Simulation summary

We ran r²SCAN on Ni$_{2}$RhPtGe$_{2}$ (space group P4mm) and found that its Ni 3d projected DOS at the Fermi level (states/eV per Ni atom) is 0.57, its Rh 4d projected DOS at the Fermi level (states/eV per Rh atom) is 0.51, its Pt 5d projected DOS at the Fermi level (states/eV per Pt atom) is 0.17, its Ge 4s projected DOS at the Fermi level (states/eV per Ge atom) is 0.052 and its Ge 4p projected DOS at the Fermi level (states/eV per Ge atom) is 0.19.

When Li$_{2}$NpSnBr$_{8}$ (space group P$\bar{1}$) is calculated with r²SCAN+U, the total magnetic moment per atom is 0.25 μ_B/atom.

We ran r²SCAN on Sr2CaRh4As3 (space group P-4m2) and found that its electric field gradient V$_{zz}$ at Sr is 3.25 ×10²¹ V/m², its Sr quadrupolar asymmetry parameter η$_{Q}$ is 0.67, its Sr NQCC (absolute value) is 23.9 MHz, its highest pure quadrupole resonance frequency of strontium is 3.84 MHz, its electric field gradient V$_{zz}$ at Ca is 3.01 ×10²¹ V/m² and its Ca quadrupolar asymmetry parameter η$_{Q}$ is 0.00.

When Cs2SiB4O9 (space group C2) is calculated with r²SCAN, the average volume per atom is 14.2 A^3/atom.

We ran HSE06 on Ba3Ga2ZrO8 (space group P-3m1) and found that its calculated E$_{g}$^dir is 5.46 eV and its calculated band gap including spin-orbit coupling is 5.42 eV.

We ran r²SCAN+rVV10 on RbK2CdCl5 (space group Immm) and found that its K NQCC (absolute value) is 2.01 MHz, its highest pure quadrupole resonance frequency of potassium is 1.01 MHz, its electric field gradient V$_{zz}$ at Cd is 1.10 ×10²¹ V/m² and its Cd quadrupolar asymmetry parameter η$_{Q}$ is 0.05.

When Sr$_{2}$Au$_{4}$AlSn$_{3}$ (space group P$\bar{4}$m2) is calculated with r²SCAN, the average volume per atom is 24.0 A^3/atom.

When CuV$_{4}$O$_{11}$ (space group Cm) is calculated with r²SCAN, the total magnetic moment per atom is 0.06 μ_B/atom.

When Na3Tl2I5 (space group R-3m) is calculated with r²SCAN+rVV10, the ΔE(VB1–VB2) is 0.33 eV.

When Tl$_{2}$CaFe$_{3}$F$_{12}$ (space group C2/m) is calculated with r²SCAN+U, the electric field gradient V$_{zz}$ at Tl is -7.55 ×10²¹ V/m², the Tl quadrupolar asymmetry parameter η$_{Q}$ is 0.26, the electric field gradient V$_{zz}$ at Ca is -4.13 ×10²¹ V/m², the Ca quadrupolar asymmetry parameter η$_{Q}$ is 0.21, the Ca NQCC (absolute value) is 4.08 MHz and the highest pure quadrupole resonance frequency of calcium is 0.869 MHz.

We ran r²SCAN+rVV10 shifted to the HSE06 gap on Cs$_{3}$TlBr$_{4}$ (space group P2/c) and found that its photon energy hν at the 1 per micron onset of direct absorption is 4.88 eV, its calculated onset–gap separation (E$_{onset}$ − E$_{gap}$) is 0.13 eV, its photon energy hν at the 10 per micron onset of direct absorption is 5.14 eV, its direct absorption coefficient at 589 nm is 0.00 per μm and its ideal PCE at 0.5 μm absorber thickness (direct transitions only) is 0.0 %.

We ran r²SCAN+U+rVV10 on ZrTiI6 (space group C2/m) and found that its electron effective mass along c is 0.46 m0, its electron m* (∥ b) is 9.3 m0 and its electron effective mass along a is 12 m0.

When YRh4Zn8 (space group I4/mmm) is calculated with r²SCAN, the ρλ figure of merit along the worst transport axis is 30.3 ×10⁻¹⁶ Ω m².

We ran r²SCAN on Sr$_{2}$Mg$_{5}$Al$_{5}$ (space group Pmmm) and found that its elastic constant C$_{11}$ is 104 GPa, its elastic constant C$_{12}$ is 25.0 GPa, its elastic constant C$_{13}$ is 24.9 GPa, its elastic constant C$_{22}$ is 87.4 GPa, its elastic constant C$_{23}$ is 18.3 GPa and its elastic constant C$_{33}$ is 82.9 GPa.

When MnNi$_{2}$Pt$_{6}$ (space group C2/m) is calculated with r²SCAN, the mean net atomic charge of Mn from Bader analysis is 1.06 e, the mean net atomic charge of Ni from Bader analysis is 0.45 e and the mean net atomic charge of Pt from Bader analysis is -0.33 e.

When Ca5MgGa2 (space group I4/mcm) is calculated with r²SCAN, the electric field gradient V$_{zz}$ at Mg is -0.44 ×10²¹ V/m², the Mg quadrupolar asymmetry parameter η$_{Q}$ is 0.00, the Mg NQCC (absolute value) is 2.12 MHz, the highest pure quadrupole resonance frequency of magnesium is 0.635 MHz, the electric field gradient V$_{zz}$ at Ga is -4.20 ×10²¹ V/m² and the Ga quadrupolar asymmetry parameter η$_{Q}$ is 0.67.

We ran r²SCAN+U on MgMnGe$_{2}$O$_{6}$ (space group C2/c) and found that its formation energy per atom is -2.22 eV/atom.

When NiAs-type IrSn is calculated with r²SCAN, the ρλ figure of merit along the worst transport axis is 14.9 ×10⁻¹⁶ Ω m².

When BaZrZn$_{4}$ (space group P6/mmm) is calculated with r²SCAN, the elastic constant C$_{11}$ is 136 GPa, the elastic constant C$_{12}$ is 41.7 GPa, the elastic constant C$_{13}$ is 22.4 GPa, the elastic constant C$_{33}$ is 107 GPa and the elastic constant C$_{44}$ is 14.1 GPa.

We ran r²SCAN on Na$_{4}$NpTa$_{3}$N$_{8}$ (space group R$\bar{3}$m) and found that its 2p orbital population per N atom (occupied states) is 4.1 and its centre of gravity of the occupied N 2p states with respect to the Fermi energy is -3.80 eV.

We ran r²SCAN on MgTaMn$_{4}$ (space group F$\bar{4}$3m) and found that its bare Drude plasma energy is 2.37 eV, its lowest volume plasmon energy E$_{p}$ is 18.93 eV, its plasmonic figure of merit −ε′/ε″ at 633 nm is 0.20, its solar absorptivity of the opaque material is 37 %, its fraction of daylight transmitted by a 10-nm-thick film is 17 % and its mean imaginary part of the interband dielectric function from 800 to 2500 nm is 55.

We ran r²SCAN+rVV10 on Na2Au2UTe4 (space group C2/m) and found that its NN Au–Te separation is 2.75 Å, its NN U–Te separation is 3.05 Å and its NN Na–Te separation is 3.14 Å.

When Rb$_{2}$CeBiSe$_{4}$ (space group P2/m) is calculated with HSE06, the calculated band gap E$_{g}$ is 2.40 eV.

We ran r²SCAN on Zr$_{8}$In$_{2}$C$_{3}$N$_{3}$ (space group P$\bar{3}$m1) and found that its reflectivity (450 nm) is 48 %, its reflectivity (550 nm) is 55 %, its reflectivity (633 nm) is 55 % and its reflectivity (650 nm) is 56 %.

When BaOs2O6 (space group P-31m) is calculated with HSE06, the calculated E$_{g}$^dir is 2.34 eV.

We ran r²SCAN+rVV10 on PdTeSe (space group P3m1) and found that its ρλ figure of merit along the worst transport axis is 16.5 ×10⁻¹⁶ Ω m².

We ran HSE06 on BaAgAs (space group P6$_{3}$/mmc) and found that its calculated band gap E$_{g}$ is 0.69 eV.

When francisite-type BiCu$_{3}$O$_{2}$(SeO$_{3}$)$_{2}$I is calculated with r²SCAN+rVV10, the elastic constant C$_{11}$ is 112 GPa, the elastic constant C$_{12}$ is 66.0 GPa, the elastic constant C$_{13}$ is 33.9 GPa, the elastic constant C$_{22}$ is 124 GPa, the elastic constant C$_{23}$ is 38.6 GPa and the elastic constant C$_{33}$ is 80.5 GPa.

When CaSc$_{2}$S$_{4}$ (space group Pnma) is calculated with r²SCAN, the modulus of elasticity in shear is 40.9 GPa, the elastic modulus is 104 GPa, the Poisson ratio (ν) is 0.27, the density is 2.95 g/cm³, the inverse volume compressibility is 76.4 GPa and the universal elastic anisotropy index is 0.21.

When MnNi$_{4}$Zn$_{5}$ (space group P4/mmm) is calculated with r²SCAN, the bulk elastic modulus is 139 GPa.

We ran r²SCAN on PtAgAu (space group C2/m) and found that its Pt 5d projected DOS at the Fermi level (states/eV per Pt atom) is 0.57, its Ag 4d projected DOS at the Fermi level (states/eV per Ag atom) is 0.070 and its Au 5d projected DOS at the Fermi level (states/eV per Au atom) is 0.089.

We ran r²SCAN on Hf6RuAl2 (space group P-62m) and found that its mean net atomic charge of Hf from Bader analysis is 0.84 e, its mean net atomic charge of Ru from Bader analysis is -2.37 e and its mean net atomic charge of Al from Bader analysis is -1.33 e.